DFT results

- TlHg3O2F3 in P63mc, (0001) surface plane: r²SCAN+rVV10 (remark: perhaps lowered by a distortion) γ_surf 0.36 J/m²
- Na4MgWO6 in C2, (11-1) surface plane: r²SCAN+rVV10 γ_surf 1.13 J/m²
- Sc3HfIrPt3BiSb3 in R3m, (11-20) surface: GGA-PBEsol γ_surf 1.71 J/m²
- SrO2 in P63/mmc, (20-21) surface plane: r2SCAN meta-GGA (remark: perhaps lowered by a distortion) γ_surf 0.34 J/m²
- Zn2InAlSeS4 in R3m, (10-11) surface plane: r²SCAN+rVV10 γ_surf 0.53 J/m²
- ScCuSi in P-62m, (10-10) surface plane: r2SCAN meta-GGA γ_surf 1.90 J/m²
- Li2BaSn in Pmmn, (010) surface plane: r2SCAN meta-GGA γ_surf 0.53 J/m²
- Ti2NiB3 in Pmmm, (109) surface plane, spin-unpolarized: r2SCAN meta-GGA γ_surf 2.96 J/m²
- Sc2ZrO in Cmmm, (110) surface plane: r2SCAN meta-GGA γ_surf 1.60 J/m²
- Sc2TiMn3Si3 in Amm2, (051) surface plane: r2SCAN meta-GGA γ_surf 1.89 J/m²
- SbTeBr in Pnma, (201) surface plane: r²SCAN+rVV10 γ_surf 0.21 J/m²
- LiHfPtAl in F-43m, (331) surface plane: r2SCAN meta-GGA γ_surf 1.34 J/m²
- La2Rh3Ge in R-3m, (10-14) surface plane: GGA-PBEsol (remark: perhaps lowered by a distortion) γ_surf 1.33 J/m²
- LiH in F-43m, (110) surface: r2SCAN meta-GGA γ_surf 0.50 J/m²
- Ni2RhIn in F-43m, (110) surface: r2SCAN meta-GGA γ_surf 1.50 J/m²
- Zr3Ta2N4 in P63/mmc, (10-17) surface plane: GGA-PBEsol γ_surf 2.49 J/m²
- Zr4O in Cmce, (010) surface plane: r2SCAN meta-GGA γ_surf 1.92 J/m²
- Tb2CdGe2 in P4/mbm, (210) surface plane: r2SCAN meta-GGA γ_surf 1.19 J/m²
- HfTi7 in P-6m2, (20-21) surface: r2SCAN meta-GGA γ_surf 2.07 J/m²
- LuFe4Si2 in Pnnm, (110) surface plane: r2SCAN meta-GGA γ_surf 2.12 J/m²
- hexagonal Cr5Si3, (10-11) surface plane: r2SCAN meta-GGA γ_surf 2.18 J/m²
- K5BaNb6O18 in Immm, (110) surface plane: r2SCAN meta-GGA γ_surf 1.14 J/m²
- Li6Mn2ON2S in Pc, (30-2) surface plane: r2SCAN meta-GGA (remark: perhaps lowered by a distortion) γ_surf 0.91 J/m²
- Ba3Sn4Ge2 in P-3m1, (01-11) surface: r2SCAN meta-GGA γ_surf 0.63 J/m²